DFT results

Calculations on TbCrO4 in I41/a (gap: own, wavelength: 193, period: 100, width: 30, height: 150) with Meep, on r²SCAN+U yield a wire-grid extinction ratio (ER) at λ = 193 nm of 38.4 dB and a TM transmittance of the wire-grid polarizer at 193 nm of 25 %.

Calculations on L12 Pd3Y in #221 with Meep, on r²SCAN yield a wire-grid extinction ratio (ER) at λ = 193 nm of 13.0 dB and a TM transmittance of the wire-grid polarizer at 193 nm of 27 %.

With Meep, on r²SCAN+rVV10, we obtain for SbTeSe3 in #11 a wire-grid extinction ratio (ER) at λ = 193 nm of 10.8 dB and a TM transmittance of the wire-grid polarizer at 193 nm of 23 %.

With Meep, on r²SCAN, we obtain for AlCoFe2 in #129 a wire-grid extinction ratio (ER) at λ = 193 nm of 21.3 dB and a TM transmittance of the wire-grid polarizer at 193 nm of 27 %.

With Meep, on r²SCAN+U with the gap of HSE06, we obtain for Sr2GaSbO6 in I4/m a wire-grid extinction ratio (ER) at λ = 193 nm of 7.0 dB and a TM transmittance of the wire-grid polarizer at 193 nm of 65 %.

With Meep, on r²SCAN with the gap of HSE06, we obtain for Sc2BaSi3O10 in #11 a wire-grid extinction ratio (ER) at λ = 193 nm of 0.0 dB and a TM transmittance of the wire-grid polarizer at 193 nm of 96 %.

Calculations on V4As3 in C2/m with Meep, on r²SCAN yield a wire-grid extinction ratio (ER) at λ = 193 nm of 21.5 dB and a TM transmittance of the wire-grid polarizer at 193 nm of 31 %.

With Meep, on r²SCAN+rVV10, we obtain for Sb4Se3 in #166 a wire-grid extinction ratio (ER) at λ = 193 nm of 6.5 dB and a TM transmittance of the wire-grid polarizer at 193 nm of 21 %.

With Meep, on r²SCAN, we obtain for Dy6TlSi2 in Immm a wire-grid extinction ratio (ER) at λ = 193 nm of 15.9 dB and a TM transmittance of the wire-grid polarizer at 193 nm of 28 %.

With Meep, on r²SCAN+rVV10 with the gap of HSE06, we obtain for GaIn2As3 in #119 a wire-grid extinction ratio (ER) at λ = 193 nm of 19.8 dB and a TM transmittance of the wire-grid polarizer at 193 nm of 35 %.

Calculations on orthorhombic ZnSiN2 with Meep, on r²SCAN with the gap of HSE06 yield a wire-grid extinction ratio (ER) at λ = 193 nm of 7.1 dB and a TM transmittance of the wire-grid polarizer at 193 nm of 49 %.

Calculations on Cu4Pd in #84 with Meep, on r²SCAN yield a wire-grid extinction ratio (ER) at λ = 193 nm of 11.2 dB and a TM transmittance of the wire-grid polarizer at 193 nm of 24 %.